First-principles data

r2SCAN run on A15 Mo3Ga finished: compression modulus = 244 GPa
PBEsol run on Ti5VC5 in #12 finished: compression modulus = 241 GPa